Simulation summary

r2SCAN gives Ag3Cu4O8 (P-1) a total magnetic moment per atom of 0.0 μ_B/atom.
r2SCAN+rVV10 predicts that LiCa2YMg2S6 (C2/m) has a total magnetic moment per atom of 0.0 μ_B/atom.
r2SCAN gives NaSr3SbO6 (C2/c) a total magnetic moment per atom of 0.0 μ_B/atom.
HSE06+D3 predicts that gallium telluride (R3m) has a total magnetic moment per atom of 0.0 μ_B/atom.
HSEsol gives MgZnO2 (Pmc21) a total magnetic moment per atom of 0.0 μ_B/atom.
r2SCAN gives Sc2Hf8Sn2N9 (R-3m) a total magnetic moment per atom of 0.0 μ_B/atom.
r2SCAN+rVV10 gives tin selenide (R3m) a total magnetic moment per atom of 0.0 μ_B/atom.
r2SCAN+rVV10 predicts that Ni2Zn3Sn (Fd-3m) has a total magnetic moment per atom of 0.0 μ_B/atom.
r2SCAN predicts that Ti2Ru2Au2Al (I4/mmm) has a total magnetic moment per atom of 0.0 μ_B/atom.
HSE06 gives Ca2Si5N8 (Cc) a total magnetic moment per atom of 0.0 μ_B/atom.
rev-vdW-DF2 predicts that AlSbTe3 (P-3m1) has a total magnetic moment per atom of 0.0 μ_B/atom.
r2SCAN gives Li2Ta7C6N2 (P-3m1) a total magnetic moment per atom of 0.0 μ_B/atom.